{"compound": "O_i in a-Ga-Zn-O (Ga:Zn = 2:1)", "system": "charge -2, as an oxide ion, with O bonded to Ga at 1.90 Å, Ga at 1.97 Å, Zn at 2.00 Å, Zn at 2.37 Å", "method": "r²SCAN", "remark": "a learned potential made the glass", "highest harmonic frequency from a partial Hessian of the defect atoms only [cm^-1]": 563, "Bader charge on that O atom [e]": -1.32}
{"compound": "F_i in a-In-Ga-Zn-O (In:Ga:Zn = 4:1:1)", "system": "q = -1, In–F–In bridging fluoride, bond lengths 2.19 and 2.25 Å", "method": "r²SCAN", "remark": "a learned potential made the glass", "highest harmonic frequency from a partial Hessian of the defect atoms only [cm^-1]": 358, "Bader charge on that F atom [e]": -0.80}
{"compound": "substitutional N at the O site in a-InGaZnO with In:Ga:Zn = 1:1:4", "system": "charge -1, as a nitride ion, with N bonded to Zn at 2.00 Å, Zn at 2.00 Å, Zn at 2.03 Å, Zn at 2.07 Å, Zn at 2.15 Å", "method": "r²SCAN", "remark": "a learned potential made the glass", "highest harmonic frequency from a partial Hessian of the defect atoms only [cm^-1]": 561, "Bader charge on that N atom [e]": -1.55}
{"compound": "one added water molecule (whole or as two hydroxyls) in amorphous In-Ga-Zn oxide (In:Ga:Zn = 3:1:1)", "system": "charge 0, as two hydroxyls, with O bonded to Zn at 2.05 Å, In at 2.10 Å, In at 2.53 Å, and O bonded to In at 2.19 Å, In at 2.22 Å, In at 2.33 Å", "method": "r²SCAN", "remark": "a learned potential made the glass", "highest harmonic frequency from a partial Hessian of the defect atoms only [cm^-1]": 3252, "⟨q_Bader⟩ of those O atoms [e]": -1.29}
{"compound": "substitutional Cl at the O site in a-InGaZnO with In:Ga:Zn = 1:1:2", "system": "charge -1, as a chloride ion, with two electrons trapped near it, with Cl bonded to Zn at 2.49 Å, Zn at 2.52 Å, Zn at 2.63 Å, In at 2.83 Å", "method": "r²SCAN", "remark": "a learned potential made the glass; in a larger cell the conduction band may take its electrons; the ion has left its site, so it's more like an interstitial near a neutral vacancy", "highest harmonic frequency from a partial Hessian of the defect atoms only [cm^-1]": 256, "Bader charge on that Cl atom [e]": -0.69}
{"compound": "substitutional N at the O site in a-InGaZnO with In:Ga:Zn = 2:1:2", "system": "charge -1, as a nitride ion, with N bonded to Zn at 1.90 Å, Zn at 1.90 Å, In at 2.09 Å, In at 2.12 Å", "method": "r²SCAN", "remark": "a learned potential made the glass", "highest harmonic frequency from a partial Hessian of the defect atoms only [cm^-1]": 663, "Bader charge on that N atom [e]": -1.50}
{"compound": "F-doped amorphous Ga-Zn-O (one F_O, Ga:Zn = 5:1)", "system": "charge -1, as a fluoride ion, with two electrons trapped near it, with F bonded to Ga at 1.83 Å, Ga at 2.14 Å", "method": "r²SCAN", "remark": "a learned potential made the glass", "highest harmonic frequency from a partial Hessian of the defect atoms only [cm^-1]": 514, "Bader charge on that F atom [e]": -0.79}
{"compound": "Cl on O's site in amorphous Ga2O3", "system": "charge +1, as a chloride ion, with Cl bonded to Ga at 2.30 Å, Ga at 2.31 Å", "method": "r²SCAN", "remark": "a learned potential made the glass", "highest harmonic frequency from a partial Hessian of the defect atoms only [cm^-1]": 336, "Bader charge on that Cl atom [e]": -0.64}
{"compound": "F on O's site in amorphous In-Zn oxide (In:Zn = 2:1)", "system": "charge +1, as a fluoride ion, with F bonded to Zn at 1.96 Å, In at 2.13 Å, Zn at 2.46 Å", "method": "r²SCAN", "remark": "a learned potential made the glass", "highest harmonic frequency from a partial Hessian of the defect atoms only [cm^-1]": 423, "Bader charge on that F atom [e]": -0.79}
{"compound": "O_i in a-In-Ga-Zn-O (In:Ga:Zn = 1:3:6)", "system": "charge -2, as an oxide ion, with O bonded to Zn at 1.93 Å, Zn at 1.94 Å, Zn at 2.01 Å, Zn at 2.34 Å", "method": "r²SCAN", "remark": "a learned potential made the glass", "highest harmonic frequency from a partial Hessian of the defect atoms only [cm^-1]": 542, "Bader charge on that O atom [e]": -1.28}
{"compound": "substitutional Cl at the O site in a-InGaZnO with In:Ga:Zn = 2:1:1", "system": "charge -1, as a chloride ion, with two electrons trapped near it, with Cl bonded to In at 2.51 Å, In at 2.61 Å, In at 3.00 Å", "method": "r²SCAN", "remark": "a learned potential made the glass; in a larger cell the conduction band may take its electrons", "highest harmonic frequency from a partial Hessian of the defect atoms only [cm^-1]": 254, "Bader charge on that Cl atom [e]": -0.67}
{"compound": "F-doped amorphous In-Ga-O (one F_O, In:Ga = 1:1)", "system": "charge +1, as a fluoride ion, with F bonded to Ga at 2.00 Å, Ga at 2.12 Å, In at 2.37 Å", "method": "r²SCAN", "remark": "a learned potential made the glass", "highest harmonic frequency from a partial Hessian of the defect atoms only [cm^-1]": 366, "Bader charge on that F atom [e]": -0.81}
{"compound": "Cl-doped amorphous Ga-Zn-O (one Cl_O, Ga:Zn = 1:2)", "system": "charge -1, as a chloride ion, with two electrons trapped near it, with Cl bonded to Ga at 2.26 Å, Zn at 2.39 Å, Zn at 2.79 Å", "method": "r²SCAN", "remark": "a learned potential made the glass; in a larger cell the conduction band may take its electrons", "highest harmonic frequency from a partial Hessian of the defect atoms only [cm^-1]": 295, "Bader charge on that Cl atom [e]": -0.67}
{"compound": "one absorbed water molecule (undissociated or split into a hydroxyl pair) in amorphous InGaZnO₄ at a reduced mass density of 5.24 g/cm³", "system": "charge 0, as two hydroxyls, with O bonded to Zn at 1.99 Å, Zn at 2.04 Å, In at 2.25 Å, and O bonded to Zn at 2.02 Å, In at 2.18 Å", "method": "r²SCAN", "remark": "a learned potential made the glass", "highest harmonic frequency from a partial Hessian of the defect atoms only [cm^-1]": 3597, "⟨q_Bader⟩ of those O atoms [e]": -1.27}
{"compound": "F-doped amorphous In-Zn-O (one F_O, In:Zn = 1:1)", "system": "charge +1, as a fluoride ion, with F bonded to In at 2.10 Å, Zn at 2.23 Å, In at 2.29 Å", "method": "r²SCAN", "remark": "a learned potential made the glass", "highest harmonic frequency from a partial Hessian of the defect atoms only [cm^-1]": 411, "Bader charge on that F atom [e]": -0.79}
{"compound": "N-doped amorphous In-Zn-O (one N_O, In:Zn = 1:3)", "system": "charge -1, as a nitride ion, with N bonded to Zn at 1.93 Å, Zn at 1.94 Å, Zn at 1.95 Å, In at 2.16 Å", "method": "r²SCAN", "remark": "a learned potential made the glass", "highest harmonic frequency from a partial Hessian of the defect atoms only [cm^-1]": 625, "Bader charge on that N atom [e]": -1.49}
{"compound": "F_i in a-Ga-Zn-O (Ga:Zn = 1:5)", "system": "charge: -1, species: fluoride, F neighbors: Ga 1.99 Å, Zn 2.05 Å, Zn 2.27 Å", "method": "r²SCAN", "remark": "a learned potential made the glass", "highest harmonic frequency from a partial Hessian of the defect atoms only [cm^-1]": 373, "Bader charge on that F atom [e]": -0.80}
{"compound": "O_i in a-In-Ga-Zn-O (In:Ga:Zn = 2:3:1)", "system": "charge -2, as an oxide ion, with O bonded to Ga at 1.94 Å, Ga at 2.02 Å, In at 2.11 Å, Zn at 2.16 Å", "method": "r²SCAN", "remark": "a learned potential made the glass", "highest harmonic frequency from a partial Hessian of the defect atoms only [cm^-1]": 576, "Bader charge on that O atom [e]": -1.31}
{"compound": "F_i in a-In-Ga-Zn-O (In:Ga:Zn = 2:2:1)", "system": "charge -1, as a fluoride ion, with F bonded to In at 2.20 Å, In at 2.28 Å, Zn at 2.29 Å", "method": "r²SCAN", "remark": "a learned potential made the glass", "highest harmonic frequency from a partial Hessian of the defect atoms only [cm^-1]": 351, "Bader charge on that F atom [e]": -0.80}
{"compound": "F on O's site in amorphous In-Ga oxide (In:Ga = 2:1)", "system": "charge +1, as a fluoride ion, with F bonded to Ga at 1.91 Å, In at 2.23 Å", "method": "r²SCAN", "remark": "a learned potential made the glass", "highest harmonic frequency from a partial Hessian of the defect atoms only [cm^-1]": 408, "Bader charge on that F atom [e]": -0.80}
{"compound": "N-doped amorphous Ga-Zn-O (one N_O, Ga:Zn = 1:1)", "system": "charge -1, as a nitride ion, with N bonded to Zn at 1.79 Å, Ga at 1.83 Å, Ga at 1.86 Å", "method": "r²SCAN", "remark": "a learned potential made the glass", "highest harmonic frequency from a partial Hessian of the defect atoms only [cm^-1]": 801, "Bader charge on that N atom [e]": -1.54}
{"compound": "Cl on O's site in amorphous In-Ga-Zn oxide (In:Ga:Zn = 4:2:3)", "system": "charge +1, as a chloride ion, with Cl bonded to Ga at 2.40 Å, Ga at 2.58 Å, In at 2.65 Å, In at 2.95 Å", "method": "r²SCAN", "remark": "a learned potential made the glass", "highest harmonic frequency from a partial Hessian of the defect atoms only [cm^-1]": 295, "Bader charge on that Cl atom [e]": -0.67}
{"compound": "interstitial Cl in amorphous In-Ga oxide (In:Ga = 3:1)", "system": "charge -1, as a chloride ion, with Cl bonded to In at 2.54 Å, In at 2.60 Å, Ga at 2.61 Å, In at 2.91 Å, In at 2.96 Å", "method": "r²SCAN", "remark": "a learned potential made the glass", "highest harmonic frequency from a partial Hessian of the defect atoms only [cm^-1]": 298, "Bader charge on that Cl atom [e]": -0.69}
{"compound": "F_i in a-In-Zn-O (In:Zn = 1:2)", "system": "charge -1, as a fluoride ion, with F bonded to Zn at 1.98 Å, Zn at 2.03 Å, In at 2.22 Å", "method": "r²SCAN", "remark": "a learned potential made the glass", "highest harmonic frequency from a partial Hessian of the defect atoms only [cm^-1]": 433, "Bader charge on that F atom [e]": -0.79}